First-principles data

solid Hf(C5H15N2Si)3Cl (C5H15N2Si has SMILES CN(C)[N-][Si](C)(C)C), molecular crystal, space group P21/c, 4 formula units per primitive cell, hypothetical packing copied from the Zr analogue | rev-vdW-DF2 | mass per unit volume: 1.434 g/cm^3 | unique-axis lattice constant: 10.127 Å
Sc2Al [P63/mmc], antisite disorder, long-range order parameter 0.01, where 1 is ordered and 0 random | GGA-PBEsol (remark: the lattice partly rebuilt itself on relaxing; a cell changed shape, which a film might not allow) | D_calc: 3.08 g/cm^3 | ΔV/V0 vs. the defect-free crystal with equal site count (uncertainty ≥ 0.5 percentage points): 1.7 %
CuAl2 [I4/mcm], randomly distributed S_Al substitutional defects, 6.2 defects per 100 lattice sites, i.e. 9% of the Al sublattice | GGA-PBEsol (remark: many defects may have changed form on relaxing) | D_calc: 4.47 g/cm^3 | ΔV/V0 vs. the defect-free crystal with equal site count (uncertainty ≥ 0.5 percentage points): 1.3 %
RuAl [Pm-3m], randomly distributed Re_Al substitutional defects, 11.8 defects per 100 lattice sites, i.e. 24% of the Al sublattice | GGA-PBEsol | D_calc: 10.2 g/cm^3 | ΔV/V0 vs. the defect-free crystal with equal site count (uncertainty ≥ 0.5 percentage points): 1.7 %
TiN [Fm-3m], randomly distributed Cu_Ti substitutional defects, 2.9 defects per 100 lattice sites, i.e. 6% of the Ti sublattice | GGA-PBEsol | D_calc: 5.58 g/cm^3 | ΔV/V0 vs. the defect-free crystal with equal site count (uncertainty ≥ 0.5 percentage points): 0.1 %
wurtzite ZnO with substitutional Li on 4.17% of cations, charge-compensated by O vacancies on 2.08% of the O sublattice, unstressed, disorder represented by a single Zn46Li2O47 quasirandom cell | r2SCAN+rVV10 | density (ρ): 5.563 g/cm^3 | effective polar-mode frequency perpendicular to the c-axis: 406 1/cm | effective polar-mode frequency along the c-axis: 377 1/cm
OsAl [Pm-3m], chemical (antisite) disorder, degree of long-range order 0.75 on a scale from 0 (random) to 1 (ordered), ferromagnetic initial guess | GGA-PBEsol (remark: relaxed without spin) | D_calc: 13.1 g/cm^3 | ΔV/V0 vs. the defect-free crystal with equal site count (uncertainty ≥ 0.5 percentage points): 2.1 %
tetragonal P42/nmc HfO2 with Y substituting 3.12% of the cation sites and H substituting 1.56% of the anion sites, unstressed, disorder represented by a single Hf31YO63H quasirandom cell | r2SCAN+rVV10 | density (ρ): 10.406 g/cm^3 | effective polar phonon frequency: 137 1/cm